[r²SCAN shifted to the HSE06 gap] LiCd2IO6 in R-3: long-wavelength refractive index = 1.94, electronic part of the relative permittivity (εel) = 3.78, index of refraction at 589 nm = 1.98, static electronic birefringence = 0.015, 589 nm birefringence = 0.015, νd = 34
[r²SCAN+rVV10 shifted to the HSE06 gap] RbCaGeBr5 in C2/c: long-wavelength refractive index = 1.88, electronic part of the relative permittivity (εel) = 3.52, index of refraction at 589 nm = 1.94, static electronic birefringence = 0.079, 589 nm birefringence = 0.095, νd = 18